Simulation summary

At the HSE06 hybrid DFT level, tetragonal AgCd2InS4 (space group I-42m, tetragonal) shows a cell volume per atom of 25 Å³/atom.
According to r2SCAN+rVV10, LiCaSb (space group F-43m) has a cell volume per atom of 24 Å³/atom.